DFT results

K4GaI5 (#79) (same cell size and shape as Rb4GaI5) was studied in DFT (PBEsol), where its lowest q = 0 optical phonon frequency ν_opt (minus sign if imaginary) equals 27.60 cm^-1, its ⟨ε_∞⟩ equals 3.287, its polarization-averaged long-wavelength refractive index equals 1.813 and its n_e − n_o equals -0.014.
Within DFT (r2SCAN), BaZnCO3F2 (#176) is found to have a lowest q = 0 optical phonon frequency ν_opt (minus sign if imaginary) of 69.21 cm^-1, a ⟨ε_∞⟩ of 2.787, a polarization-averaged long-wavelength refractive index of 1.669 and a n_e − n_o of -0.105.